Simulation summary

Q: What does r2SCAN meta-GGA give for In4AlPSb4 (I-4m2, #119)?
A: The lowest Γ-point phonon frequency excluding acoustic modes (imaginary reported as negative) is 37.30 cm-1, the mean κ_lat (T = 300 K) is 11.91 W m⁻¹ K⁻¹, the in-plane (⊥ c) lattice thermal conductivity at 300 K is 13.72 W m⁻¹ K⁻¹ and the κ_l,avg (300 K, no isotope scattering) is 11.99 W m⁻¹ K⁻¹.